Simulation summary

| Crystal | Symmetry | Functional | Magnetization M [μ_B/atom] |
|---|---|---|---|
| ReLiCl$_6$ | C2/m | r2SCAN+rVV10 | 0.25 |